First-principles data

orthorhombic Rb₃TaSe₂Po₂ (space group Fmm2)
functional: LDA
formation energy per atom: -0.86 eV per atom